Relaxed structures from a DFT study of these cases:
- Rh in place of one Ru atom 0.2 Å below the Ru/Si-terminated CsCl-type RuSi(110) surface
- Rh in place of one Ru atom 2.2 Å below the Ru/Si-terminated CsCl-type RuSi(110) surface
- Rh in place of one Ru atom 4.2 Å below the Ru/Si-terminated CsCl-type RuSi(110) surface

They can include metastable forms, forms that only their symmetry keeps from distorting, and reference structures, such as a clean host or a free molecule. Many lattices were held, and may come from another functional. Learned potentials proposed many of the starting structures, and made any amorphous part.

A slab (1 Rh, 35 Ru and 36 Si atoms), relaxed in rev-vdW-DF2 with the first 24 atoms held:
72
Lattice="8.7915 0 0 -2.9305 8.2887 0 0 0 23.9" pbc="T T F"
Ru 4.396 0 5.5
Si 1.954 0.691 5.5
Ru -0.488 1.381 5.5
Si 5.861 2.072 5.5
Ru 3.419 2.763 5.5
Si 0.977 3.454 5.5
Ru -1.465 4.144 5.5
Si 4.884 4.835 5.5
Ru 2.442 5.526 5.5
Si 0 6.216 5.5
Ru -2.442 6.907 5.5
Si 3.907 7.598 5.5
Si 0 0 7.572
Ru 6.349 0.691 7.572
Si 3.907 1.381 7.572
Ru 1.465 2.072 7.572
Si -0.977 2.763 7.572
Ru 5.373 3.454 7.572
Si 2.93 4.144 7.572
Ru 0.488 4.835 7.572
Si -1.954 5.526 7.572
Ru 4.396 6.216 7.572
Si 1.954 6.907 7.572
Ru -0.489 7.598 7.572
Ru 4.398 0.001 9.634
Si 1.953 0.693 9.645
Ru 8.301 1.381 9.631
Si 5.861 2.072 9.645
Ru 3.421 2.764 9.631
Si 0.977 3.452 9.645
Ru 7.324 4.144 9.633
Si 4.883 4.836 9.645
Ru 2.441 5.527 9.632
Si 0 6.217 9.64
Ru -2.442 6.907 9.632
Si 3.908 7.598 9.645
Si 0.002 0.002 11.727
Ru 6.356 0.694 11.707
Si 3.907 1.382 11.727
Ru 1.465 2.073 11.696
Si -0.977 2.763 11.727
Ru 5.365 3.451 11.707
Si 2.928 4.143 11.727
Ru 0.485 4.837 11.699
Si 6.836 5.525 11.728
Ru 4.396 6.217 11.703
Si 1.956 6.908 11.728
Ru -0.485 7.597 11.699
Ru 4.402 0.003 13.741
Ru -0.468 1.389 13.742
Ru 3.399 2.755 13.742
Ru 7.32 4.141 13.741
Ru 2.44 5.524 13.738
Ru -2.44 6.909 13.738
Si 1.961 0.675 13.815
Si 5.861 2.072 13.839
Si 0.97 3.469 13.815
Si 4.88 4.836 13.838
Si 0 6.216 13.836
Si 3.912 7.597 13.837
Ru 6.38 0.7 15.771
Rh 1.466 2.072 15.774
Ru 5.342 3.444 15.771
Ru 0.488 4.818 15.769
Ru 4.396 6.217 15.772
Ru -0.488 7.615 15.769
Si 6.83 5.52 15.94
Si 1.962 6.912 15.94
Si 3.931 1.363 15.952
Si 7.791 2.782 15.951
Si 2.928 4.166 15.952
Si 5.864 8.268 15.951

A slab (1 Rh, 35 Ru and 36 Si atoms), relaxed in rev-vdW-DF2 with the first 24 atoms held:
72
Lattice="8.7915 0 0 -2.9305 8.2887 0 0 0 23.9" pbc="T T F"
Ru 4.396 0 5.5
Si 1.954 0.691 5.5
Ru -0.488 1.381 5.5
Si 5.861 2.072 5.5
Ru 3.419 2.763 5.5
Si 0.977 3.454 5.5
Ru -1.465 4.144 5.5
Si 4.884 4.835 5.5
Ru 2.442 5.526 5.5
Si 0 6.216 5.5
Ru -2.442 6.907 5.5
Si 3.907 7.598 5.5
Si 0 0 7.572
Ru 6.349 0.691 7.572
Si 3.907 1.381 7.572
Ru 1.465 2.072 7.572
Si -0.977 2.763 7.572
Ru 5.373 3.454 7.572
Si 2.93 4.144 7.572
Ru 0.488 4.835 7.572
Si -1.954 5.526 7.572
Ru 4.396 6.216 7.572
Si 1.954 6.907 7.572
Ru -0.489 7.598 7.572
Ru 4.396 0 9.633
Si 1.955 0.691 9.644
Ru -0.486 1.38 9.629
Si 5.862 2.072 9.644
Ru 3.424 2.765 9.637
Si 0.977 3.453 9.644
Ru -1.465 4.144 9.631
Si 4.884 4.836 9.644
Ru 2.437 5.523 9.637
Si -0.001 6.217 9.644
Ru 6.347 6.908 9.629
Si 3.906 7.598 9.644
Si 0 0 11.731
Ru 6.352 0.693 11.701
Si 3.91 1.38 11.729
Ru 1.467 2.073 11.704
Si -0.97 2.746 11.704
Ru 5.388 3.459 11.71
Si 2.931 4.144 11.728
Ru 0.472 4.829 11.711
Si 6.831 5.542 11.704
Ru 4.393 6.215 11.704
Si 1.951 6.908 11.729
Ru -0.491 7.595 11.701
Ru -0.491 1.395 13.735
Ru 3.432 2.765 13.734
Rh -1.466 4.143 13.721
Ru 2.428 5.521 13.734
Ru 6.352 6.892 13.734
Ru 1.466 8.287 13.734
Si 1.957 0.69 13.84
Si 5.854 2.051 13.84
Si 1.002 3.443 13.838
Si 4.859 4.843 13.838
Si 0.007 6.235 13.84
Si 3.904 7.596 13.84
Ru 6.349 0.687 15.774
Ru 1.473 2.073 15.77
Ru 5.407 3.465 15.754
Ru 0.454 4.82 15.755
Ru 4.389 6.213 15.77
Ru -0.488 7.599 15.774
Si 3.916 1.399 15.952
Si 7.829 2.714 16.002
Si 2.931 4.143 15.953
Si -1.968 5.572 16.001
Si 1.945 6.887 15.952
Si -2.93 8.287 15.965

A slab (1 Rh, 35 Ru and 36 Si atoms), relaxed in rev-vdW-DF2 with the first 24 atoms held:
72
Lattice="8.7915 0 0 -2.9305 8.2887 0 0 0 23.9" pbc="T T F"
Ru 4.396 0 5.5
Si 1.954 0.691 5.5
Ru -0.488 1.381 5.5
Si 5.861 2.072 5.5
Ru 3.419 2.763 5.5
Si 0.977 3.454 5.5
Ru -1.465 4.144 5.5
Si 4.884 4.835 5.5
Ru 2.442 5.526 5.5
Si 0 6.216 5.5
Ru -2.442 6.907 5.5
Si 3.907 7.598 5.5
Si 0 0 7.572
Ru 6.349 0.691 7.572
Si 3.907 1.381 7.572
Ru 1.465 2.072 7.572
Si -0.977 2.763 7.572
Ru 5.373 3.454 7.572
Si 2.93 4.144 7.572
Ru 0.488 4.835 7.572
Si -1.954 5.526 7.572
Ru 4.396 6.216 7.572
Si 1.954 6.907 7.572
Ru -0.489 7.598 7.572
Si 1.946 0.708 9.62
Ru 8.301 1.381 9.635
Si 5.859 2.073 9.643
Ru 3.418 2.762 9.635
Si 0.977 3.454 9.648
Ru -1.465 4.146 9.636
Si 4.886 4.835 9.643
Ru 2.444 5.527 9.635
Si 0.007 6.2 9.619
Ru -2.429 6.913 9.644
Si 3.907 7.598 9.643
Ru 1.452 8.284 9.643
Si 8.765 0.01 11.73
Ru 6.341 0.691 11.702
Si 3.915 1.403 11.731
Ru 1.466 2.059 11.7
Si -0.976 2.764 11.733
Ru 5.372 3.455 11.703
Si 2.93 4.144 11.733
Ru 0.487 4.85 11.7
Si 6.83 5.505 11.731
Ru 4.403 6.218 11.702
Si 1.98 6.898 11.73
Rh -0.489 7.599 11.679
Ru -0.489 1.382 13.739
Ru 3.412 2.759 13.737
Ru -1.458 4.148 13.737
Ru 2.442 5.526 13.739
Ru -2.408 6.92 13.709
Ru 1.431 8.276 13.709
Si 5.855 2.072 13.84
Si 4.89 4.836 13.84
Si 3.907 7.598 13.836
Si 1.946 0.709 13.875
Si 0.977 3.454 13.854
Si 0.008 6.198 13.875
Ru 6.325 0.683 15.759
Ru 1.459 2.079 15.792
Ru 5.373 3.454 15.77
Ru 0.495 4.828 15.792
Ru 4.42 6.225 15.759
Ru -0.488 7.598 15.785
Si 8.785 0.014 15.957
Si 3.9 1.389 15.959
Si 7.805 2.754 15.965
Si 2.94 4.154 15.965
Si -1.946 5.52 15.959
Si 1.96 6.894 15.958
